First-principles data

RPBE//rev-vdW-DF2 run on reaction Si2H6* → 2 SiH3* on Ru(10-15) precovered with 2.4 Me-amd per nm², 1.69 nm² cell, Me-amd: N,N'-dimethylacetamidinate (remark: the barrier may be far too high, as the path may not begin at the reactant's lowest pose; any barrier to entering the layer is left out; only an estimate, as no saddle converged) finished: transition-state energy relative to the gas-phase reactant = -1.16 eV
rev-vdW-DF2 run on the reaction (CH3)3CNH2* → CH3C(CH2)(CH3)NH2* + H* on Mo(110) precovered with 10.7 F per nm², 1.12 nm² cell (remark: this method missed its lab check on clean surfaces' barriers; the layer has a lower arrangement that the search missed; the layer rearranges into a higher form than its reference, and a lower one may exist; any barrier to entering the layer is left out) finished: transition-state energy relative to the gas-phase reactant = -0.66 eV
rev-vdW-DF2 run on bond-breaking step RhF₆* → RhF₅* + fluorine adatom on rhodium (111) with a preadsorbed CH₃ density of 6.0 nm⁻², slab area 1.01 × 10⁻¹⁴ cm² per cell (remark: this method missed its lab check on clean surfaces' barriers; the search may have missed a lower arrangement of the layer; any barrier to entering the layer is left out) finished: transition-state energy relative to the gas-phase reactant = -4.30 eV
rev-vdW-DF2 run on MoO₂Br₂* → MoOBr₂* + O* on Si-terminated tetragonal MoSi₂(112) with 12.1 O/nm² preadsorbed, slab area 1.24 × 10⁻¹⁴ cm² per cell (remark: this method missed its lab check on clean surfaces' barriers; the layer has a lower arrangement that the search missed; the surface itself rearranges; may include a further rebuilding of the surface; any barrier to entering the layer is left out; only an estimate, as no saddle converged) finished: transition-state energy relative to the gas-phase reactant = -0.72 eV
optB88-vdW//rev-vdW-DF2 run on dissociation of adsorbed SiCl₄ into adsorbed SiCl₃ and adsorbed Cl on the Si-terminated (10-12) surface of NbSi₂ precovered with 9.1 Cl per nm², slab area 1.53 × 10⁻¹⁴ cm² per cell (remark: the same calculation in rev-vdW-DF2 missed its lab check on clean surfaces' barriers; the layer has a lower arrangement that the search missed; the barrier may be too high, as the path starts above the reactants' lowest state; the surface itself rearranges; counts from the reactant's rearranged layer; the top may be too high, as its layer is in a higher form than the reactant's; the search may have missed a lower arrangement of the layer; may include a further rebuilding of the surface; the barrier may be too low, as DFT didn't follow the whole path) finished: transition-state energy relative to the gas-phase reactant = 1.63 eV
r²SCAN+rVV10//rev-vdW-DF2 run on SiH₂I₂(ads) → SiHI₂(ads) + H(ads) on Si-terminated tetragonal WSi₂(112), CH-precovered at 6.4 nm⁻², slab area 1.24 × 10⁻¹⁴ cm² per cell (remark: the same calculation in rev-vdW-DF2 missed its lab check on clean surfaces' barriers; the surface itself rearranges; the layer rearranges into a higher form than its reference, and a lower one may exist; any barrier to entering the layer is left out; the saddle is mainly another motion than the bond's breaking) finished: transition-state energy relative to the gas-phase reactant = 0.10 eV
RPBE//rev-vdW-DF2 run on reaction Co(tmeda)Cl2* → CoCl2* + tmeda* on Si-terminated CoSi2(111) precovered with 8.1 H per nm², 1.49 nm² cell, tmeda: tetramethylethylenediamine (remark: the layer has a lower arrangement that the search missed) finished: transition-state energy relative to the gas-phase reactant = 0.21 eV
r²SCAN+rVV10//rev-vdW-DF2 run on elementary step SiH₃Cl* → SiH₂Cl* + H* on the F-precovered (10.1 per nm²) Si-terminated RhSi(011) surface of MnP type, axes b < a < c, slab area 1.58 × 10⁻¹⁴ cm² per cell (remark: the same calculation in rev-vdW-DF2 missed its lab check on clean surfaces' barriers; the layer has a lower arrangement that the search missed; the saddle has no imaginary mode on a rigid slab; the surface itself rearranges; counts from the reactant's rearranged layer; may include a further rebuilding of the surface; any barrier to entering the layer is left out; the saddle is mainly another motion than the bond's breaking) finished: transition-state energy relative to the gas-phase reactant = -0.55 eV
RPBE//rev-vdW-DF2 run on reaction IrCl(CO)3* → IrCl(CO)2* + CO* on Si-terminated IrSi(011) (axes b < a < c) precovered with 7.6 CH3 per nm², slab area 1.57 × 10⁻¹⁴ cm² per cell (remark: the layer rearranges into a higher form than its reference, and a lower one may exist; any barrier to entering the layer is left out) finished: transition-state energy relative to the gas-phase reactant = 2.97 eV
r²SCAN+rVV10//rev-vdW-DF2 run on Ni(CH₂CHCH₂)₂* → Ni(CH₂CHCH₂)(CH₂CCH₂)* + H* step on Ni-terminated δ-Ni₂Si(100), indexed with b < a < c, at an Si precoverage of 13.4 nm⁻², slab area 1.05 × 10⁻¹⁴ cm² per cell (remark: the same calculation in rev-vdW-DF2 missed its lab check on clean surfaces' barriers; the barrier may be far too high, as the path may not begin at the reactant's lowest pose; the surface itself rearranges; DFT didn't follow the whole path) finished: transition-state energy relative to the gas-phase reactant = -1.58 eV
rev-vdW-DF2 run on the reaction AlI3* → AlI2* + I* on Al-terminated γ-TiAl(110) precovered with 8.8 CH3 per nm², 1.37 nm² cell (remark: this method missed its lab check on clean surfaces' barriers; the layer has a lower arrangement that the search missed; the barrier may be too high, as the path starts above the reactants' lowest state; the saddle has no imaginary mode on a rigid slab; the surface itself rearranges; the search may have missed a lower arrangement of the layer; may include a further rebuilding of the surface; the layer is metastable) finished: transition-state energy relative to the gas-phase reactant = -0.31 eV
r²SCAN+rVV10//rev-vdW-DF2 run on reaction Cu(hfac)(vtms)* → Cu(hfac)* + vtms* on Al-terminated θ-CuAl2(001) precovered with 21.9 Cu per nm², 1.83 nm² cell, hfac: hexafluoroacetylacetonate, vtms: vinyltrimethylsilane, SiC5H12 (remark: the same calculation in rev-vdW-DF2 missed its lab check on clean surfaces' barriers; the surface itself rearranges; counts from the reactant's rearranged layer; the layer is metastable) finished: transition-state energy relative to the gas-phase reactant = -2.74 eV
r²SCAN+rVV10//rev-vdW-DF2 run on the reaction SiH2I2* → SiHI2* + H* on Si-terminated NiSi2(111) precovered with 1.7 PF3 per nm², 1.15 nm² cell (remark: the same calculation in rev-vdW-DF2 missed its lab check on clean surfaces' barriers; any barrier to entering the layer is left out) finished: transition-state energy relative to the gas-phase reactant = -0.01 eV
optB88-vdW//rev-vdW-DF2 run on CH₃CH(CH₃)OH* → CH₃CH(CH₂)OH* + H* on Ir(111) with 2.5 Me-amd per nm², 1.61 nm² cell, Me-amd: N,N'-dimethylacetamidinate (remark: the same calculation in rev-vdW-DF2 missed its lab check on clean surfaces' barriers; any barrier to entering the layer is left out) finished: transition-state energy relative to the gas-phase reactant = 0.22 eV
RPBE//rev-vdW-DF2 run on the reaction Ru(acac)2(CO)2* → Ru(acac)2(CO)* + CO* on Al-terminated RuAl(100) precovered with 11.2 H per nm², 1.61 nm² cell, acac: acetylacetonate (remark: any barrier to entering the layer is left out) finished: transition-state energy relative to the gas-phase reactant = -1.15 eV
r²SCAN+rVV10//rev-vdW-DF2 run on dissociation of adsorbed Al(N(CH₃)₂)2(EtCp) into Al(N(CH₃)₂)(EtCp) and N(CH₃)₂, both adsorbed, on Al-terminated NiAl(100) (remark: the same calculation in rev-vdW-DF2 missed its lab check) finished: transition-state energy relative to the gas-phase reactant = -3.61 eV
RPBE//rev-vdW-DF2 run on reaction ScCp3* → Sc(cyclo[CCHCHCHCH])Cp2* + H* on Sc/Si-terminated ScSi(010) (axes c < a < b) finished: transition-state energy relative to the gas-phase reactant = 0.48 eV
optB88-vdW//rev-vdW-DF2 run on scission of Ti(C₆H₆)₂* into Ti(C₆H₆)* and C₆H₆* on Si-terminated TiSi₂ (111) in the C54 structure, precovered with 13.2 H atoms per nm², slab area 1.82 × 10⁻¹⁴ cm² per cell (remark: the same calculation in rev-vdW-DF2 missed its lab check on clean surfaces' barriers; the layer has a lower arrangement that the search missed; the surface itself rearranges; counts from the reactant's rearranged layer; the search may have missed a lower arrangement of the layer; may include a further rebuilding of the surface; any barrier to entering the layer is left out; DFT didn't follow the whole path; the saddle is mainly another motion than the bond's breaking) finished: transition-state energy relative to the gas-phase reactant = -0.35 eV